Simulation summary

| compound | space group | method | energy of formation [eV/atom] |
|---|---|---|---|
| Sn3CdSSe3 | #160 | SevenNet-l3i5 (machine-learned potential) | -0.44 |
| LiBeZrAu | #216 | PET-OMAD-S+D3(BJ) (machine-learned potential) | -0.24 |
| ZnLuGaSe2STe | #1 | PET-MAD-S 1.6 (machine-learned potential) | -1.04 |
| CoCN2 | #194 | DFT-PBEsol | 0.21 |
| Cs2KNaOAt2 | #71 | r2SCAN+rVV10 | -1.51 |
| Na2SiS3 | #36 | DFT-PBEsol | -1.01 |
| ordered Mo0.25W0.75 | #71 | RPA@r2SCAN | 0.00 |
| Re3MoSe2Te6 | P3m1 | rVV10 | 0.10 |